Computed values

densified a-SiO$_{2}$, reaction Si-O + HCl → Si-Cl + H-O of one molecule with one Si-O bond, transition state for attack on a representative 1.63 Å Si–O bond, attacked Si coordinated by 4 O, leaving O by 2 Si at 124° to that bond / r2SCAN+rVV10 (remark: the glass is a bond-switching model; the attacked bond doesn't fully break) / Bader charge of the attacked Si 3.20 e / Bader charge of the leaving O -1.56 e / Bader charge of the molecule's Cl -0.66 e / Bader charge of the transferred H 0.61 e